formula & system & functional & remark & result \\
\hline
a-InGaZnO4 (low density, 4.75 g/cc) & In atom (neighbours O at 2.05, 2.06, 2.10 and 2.11 Å; nearest metal Zn at 3.07 Å; 2.53 Å from the defect) at an O vacancy (charge +2; the missing O was bonded to 1 In, 1 Ga and 1 Zn; nearest metals Ga at 2.1 Å, In at 2.5 Å, Zn at 2.5 Å, In at 3.3 Å and Ga at 3.4 Å) & LAK on r2SCAN geometries & such values missed their lab check, which had only other elements; a learned potential made the glass; the sign means little, as η is near 1 & QCC C_Q for In-115 -364 MHz; EFG asymmetry parameter η 0.99 \\
fragmentation of a free GaCl molecule into Ga⁺ + Cl⁻ by inelastic electron scattering & - & PBE0-D3(BJ)//ωB97X-D3(BJ) & not checked against measurements & thermodynamic threshold energy at 0 K 7.25 eV \\
N2H4(ads) on Ir(111) (1.9 CH3C5H4/nm² preadsorbed) & 1.61 nm² cell & r2SCAN+rVV10//rev-vdW-DF2 & the same calculation in rev-vdW-DF2 missed its lab check on clean surfaces & adsorption energy, with more negative values meaning stronger binding -1.45 eV \\
amorphous InGaZnO_x (In/Ga/Zn molar ratio 2/2/1) & O atom (bonded to 1 In, 1 Ga and 2 Zn; 3.71 Å from the defect) at interstitial H (charge +1; as a hydroxyl; nearest metals Zn at 2.4 Å, Zn at 2.6 Å, In at 2.7 Å, In at 2.7 Å and In at 2.8 Å) & HSE06 on r2SCAN geometries & such values missed their lab check; a learned potential made the glass & nuclear quadrupole coupling constant C_Q of ¹⁷O -3.26 MHz \\
free-standing HfO2 slab (parent phase: cubic Fm-3m, orientation: (111), cation layers: 5) & bare, held to its symmetry & r2SCAN on r2SCAN+rVV10 geometries & not checked against measurements; keeps its phase only while its symmetry is held & surface energy γ (mean of both faces) 1.09 J/m2; ΔE_tot w.r.t. the bulk P21/c phase 532.2 meV per cation; abs(E_vac(top face) − E_vac(bottom face)) 0.00 eV \\
calcium–tellurium neutral-atom pair in isolation & lowest electronic state found, relative to the separate atoms & scalar-relativistic ωB97M-V & not checked against measurements & pair potential V(r) at r = 0.25 Å 10674.3 eV; pair potential V(r) at r = 0.3 Å 6973.0 eV; pair potential V(r) at r = 0.35 Å 4704.0 eV; pair potential V(r) at r = 0.4 Å 3306.1 eV; pair potential V(r) at r = 0.45 Å 2406.7 eV; pair potential V(r) at r = 0.5 Å 1805.2 eV \\
zinc-blende Si0.5Ge0.5 & interstitial Sn, an ordered alloy, in the lowest form on its migration path & HSE & a rival form or path lies close; not checked against measurements & relaxation volume in charge state 0 27.9 Å^3 \\
Co/Si-terminated CoSi2(110) with adsorbed CH & - & rev-vdW-DF2 & - & net charge of the adsorbed species by Bader analysis -1.61 e; ΔWF on adsorption, 1.21 nm² per adsorbate -0.20 eV; highest-frequency harmonic mode of the adsorbate 3021 1/cm \\
single HCl molecule on a pristine freestanding hexagonal SiO2 bilayer & - & HSE06-D3(BJ) on r2SCAN+rVV10 geometries & r2SCAN+rVV10 missed its lab check on the few such cases measured & E_ads (physisorption, negative = bound) -0.192 eV; energy of the local minimum inside the opening referenced to the gas-phase species 0.104 eV \\
gaseous Ti(NMe2)3(OSiH3) & - & PBE0-D3(BJ) & - & Ti-N internuclear separation (center-ligand) 1.884 angstrom; Ti-O internuclear separation (center-ligand) 1.843 angstrom; IAO partial charge of the central Ti atom 1.36 e; QTAIM charge on the central Ti 2.16 e \\
the reaction SiHCl* → SiH* + Cl* on Si-terminated TaSi2(10-12) & - & r2SCAN+rVV10//rev-vdW-DF2 & the same calculation in rev-vdW-DF2 missed its lab check & forward activation barrier from the adsorbed reactant 0.76 eV \\
outward diffusion of C at the Ru(10-10) surface & 1.4 C atoms/nm², from its most stable site 2.15 to 4.3 Å deep to that up to 2.15 Å deep & rev-vdW-DF2 + harmonic transition-state theory & - & log10 k (k in s⁻¹) at 200 °C -4.1; log10 k (k in s⁻¹) at 300 °C -1.1; log10 k (k in s⁻¹) at 400 °C 1.0 \\